Computed values

| compound | system | theory | remark | Ga 1s binding energy shift in the initial-state approximation, relative to the Ga mean in the pristine film [eV] | initial-state chemical shift of the Ga 1s XPS binding energy from the same atom's defect-free value [eV] |
|---|---|---|---|---|---|
| non-crystalline InGaZnO4 | Ga atom (bonded to 4 O; 2.38 Å from the defect) at interstitial H (charge +1; as a hydroxyl; nearest metals Ga at 2.4 Å, Ga at 2.5 Å, Zn at 2.7 Å, Ga at 3.0 Å and Ga at 3.1 Å) | r²SCAN | not checked against measurements; a learned potential made the glass; without the cell's charged background, about 0.2 eV higher per unit of positive charge; with the core hole its sign may differ | 0.35 | 0.45 |